Relaxed structures from a DFT study of the reaction CoCp2* → Co(cyclo[CCHCHCHCH])(Cp)* + H* on Co/Si-terminated CoSi(100) precovered with 14.1 Si per nm²

They can include metastable forms and reference structures, such as a clean host or a free molecule. Learned potentials proposed many of the starting structures, and made any amorphous part.

A slab (Co64Si86), relaxed in rev-vdW-DF2 with the first 64 atoms held:
150
Lattice="12.4992 0 0 0 12.4992 0 0 0 30" pbc="T T F"
Co 0 2.219 6
Co 6.25 2.219 6
Co 3.125 5.344 6
Co 9.374 5.344 6
Co 0 8.469 6
Co 6.25 8.469 6
Co 3.125 11.594 6
Co 9.374 11.594 6
Si 0.983 0 6.055
Si 7.232 0 6.055
Si 4.107 3.125 6.055
Si 10.357 3.125 6.055
Si 0.983 6.25 6.055
Si 7.232 6.25 6.055
Si 4.107 9.374 6.055
Si 10.357 9.374 6.055
Si 4.687 0.58 6.874
Si 10.937 0.58 6.874
Co 2.468 1.562 6.929
Co 8.718 1.562 6.929
Si 1.562 3.704 6.874
Si 7.812 3.704 6.874
Co 5.593 4.687 6.929
Co 11.842 4.687 6.929
Si 4.687 6.829 6.874
Si 10.937 6.829 6.874
Co 2.468 7.812 6.929
Co 8.718 7.812 6.929
Si 1.562 9.954 6.874
Si 7.812 9.954 6.874
Co 5.593 10.937 6.929
Co 11.842 10.937 6.929
Co 4.687 2.468 8.21
Co 10.937 2.468 8.21
Co 1.562 5.593 8.21
Co 7.812 5.593 8.21
Co 4.687 8.718 8.21
Co 10.937 8.718 8.21
Co 1.562 11.842 8.21
Co 7.812 11.842 8.21
Si 0.58 1.562 8.264
Si 6.829 1.562 8.264
Si 3.704 4.687 8.264
Si 9.954 4.687 8.264
Si 0.58 7.812 8.264
Si 6.829 7.812 8.264
Si 3.704 10.937 8.264
Si 9.954 10.937 8.264
Co 5.344 0 9.139
Co 11.594 0 9.139
Si 3.125 0.983 9.084
Si 9.374 0.983 9.084
Co 2.219 3.125 9.139
Co 8.469 3.125 9.139
Si 0 4.107 9.084
Si 6.25 4.107 9.084
Co 5.344 6.25 9.139
Co 11.594 6.25 9.139
Si 3.125 7.232 9.084
Si 9.374 7.232 9.084
Co 2.219 9.374 9.139
Co 8.469 9.374 9.139
Si 0 10.357 9.084
Si 6.25 10.357 9.084
Co 0.02 2.22 10.422
Co 6.25 2.215 10.407
Co 3.119 5.335 10.439
Co 9.382 5.349 10.446
Co 0.016 8.466 10.424
Co 6.264 8.466 10.41
Si 4.107 9.372 10.444
Co 3.1 11.578 10.424
Co 9.389 11.594 10.437
Si 4.102 3.14 10.475
Si 10.368 3.151 10.48
Si 0.97 6.23 10.512
Si 7.242 6.237 10.506
Si 10.372 9.399 10.483
Si 0.962 12.487 10.509
Si 7.25 12.497 10.479
Si 4.679 0.562 11.255
Si 10.944 0.57 11.31
Co 2.463 1.548 11.335
Co 8.726 1.57 11.304
Si 1.574 3.691 11.312
Si 7.808 3.751 11.274
Si 4.69 6.804 11.276
Si 10.948 6.825 11.315
Co 2.452 7.803 11.339
Co 8.729 7.827 11.322
Si 1.553 9.942 11.308
Si 7.831 9.995 11.267
Co 5.601 10.95 11.316
Co 5.591 4.688 11.366
Co 11.84 4.704 11.41
Co 11.838 10.949 11.409
Co 4.713 8.677 12.544
Co 4.69 2.365 12.595
Co 10.954 2.454 12.577
Co 10.963 8.714 12.591
Si 3.692 10.926 12.632
Si 6.833 1.571 12.663
Co 1.544 5.515 12.717
Si 6.85 7.83 12.684
Co 1.518 11.771 12.719
Co 7.85 11.892 12.709
Si 0.572 1.591 12.751
Si 3.747 4.659 12.845
Co 7.851 5.64 12.769
Si 0.587 7.862 12.763
Si 9.999 4.702 12.857
Si 9.997 10.951 12.879
Co 8.423 3.108 13.421
Si 3.083 7.082 13.415
Si 6.275 10.25 13.404
Si 3.076 0.847 13.457
Si 9.38 1.007 13.482
Co 2.266 3.033 13.542
Si 6.26 3.966 13.498
Si 9.386 7.281 13.489
Co 8.396 9.393 13.474
Si 12.469 3.93 13.626
Co 5.311 6.353 13.647
Co 2.36 9.309 13.589
Si 12.478 10.204 13.647
Co 11.561 0.05 13.744
Co 11.576 6.312 13.748
Co 5.3 12.445 13.687
Si 1.111 0.027 14.95
Si 4.785 2.026 14.897
Si 1.12 6.222 14.933
Si 4.684 8.235 14.889
Si 7.184 0.12 14.983
Si 4.275 10.677 15.039
Si 7.094 6.342 15.1
Si 8.479 4.438 15.196
Si 8.473 10.664 15.331
Si 5.055 4.759 15.482
Si 10.809 1.316 15.61
Si 8.502 2.032 15.612
Si 1.716 3.961 15.557
Si 10.815 7.548 15.636
Si 8.494 8.265 15.627
Si 1.769 10.263 15.618
Si 10.673 5.224 15.687
Si 10.673 11.494 15.716
Si 2.558 1.778 15.775
Si 2.476 8.004 15.767
Si 11.984 3.348 16.035
Si 11.999 9.615 16.011
